Computed values

rev-vdW-DF2 predicts that LaWN3 in Pm has a DOS near E_F (about ±0.2 eV) of 0.025 states/eV per atom.
HSE06 predicts that LuBi2O4Cl in P4/mmm (on the lattice of SmBi2O4Cl) has a computed bandgap of 2.42 eV.